DFT results

According to PBE, monoclinic Sr2ZrSnO6 in C2/m has an excess enthalpy over a mechanical mixture of Imma SrSnO3 and Imma SrZrO3 of -19.52 meV per atom.